Compound	Symmetry	Case	Theory	Remark	Result
RbMgSb	P4/nmm	-	LDA	-	heat of formation -0.63 eV atom⁻¹
orthorhombic SrGeOSe2	P2_12_12_1, orthorhombic	(100) slab, 4.6 Å slab	HSE06	-	ionization potential (IP) 6.17 eV
monoclinic Al2B5N7	Cm, monoclinic	-	HSE12	-	calculated widest band gap in the vicinity of the Fermi level 3.507 eV; calculated energy of the lowest unoccupied state relative to the highest occupied state 3.507 eV
gunningite (H2ZnSO5)	-	neutral zinc antisite on the sulfur site, 36-site supercell, all Δμ = 0 relative to the elemental phases	HSE06	doubtful: it includes the strain energy of another functional's geometry	defect formation enthalpy ΔHf 9.71 eV
hexagonal MoWGe2	P-6m2, hexagonal	-	TASK	-	calculated VBM–CBM gap 0.00 eV
rhombohedral Al4RhIr2Ca	R-3m, rhombohedral	ruthenium at the iridium position, 25% Ru-doped	vdW-DF	-	density of states within about 0.4 eV of the Fermi energy 0.280 states/eV per atom
rhombohedral Li2SeI6	R-3, rhombohedral	isolated sheet, 3-layer slab	HSE06+D3	-	mean NN distance 2.822 Å; thickness between the outermost atoms 16.86 Å; avg. interlayer spacing 6.794 Å
triclinic HgZn3BeTe5	P1, triclinic	-	SevenNet-l3i5 (machine-learned potential)	-	heat of formation -0.39 eV atom⁻¹